Computed values

| Formula | Space group | System | Functional | Remark | Ballistic conductance relative to the clean film along the same crystal direction |
|---|---|---|---|---|---|
| NbAs | I41md | free-standing (112) nanofilm (thickness 0.68 nm), 6 atomic layers, unlike faces with the top one Nb-terminated, with 3.2 Cl atoms/nm² adsorbed in an ordered layer on the top face, 300 K, current along [11-1] | RPBE on rescaled r2SCAN geometries | not checked against measurements; functionals differ widely on its moments; very sensitive to the Fermi level; for the clean film: very sensitive to the Fermi level | 0.839 |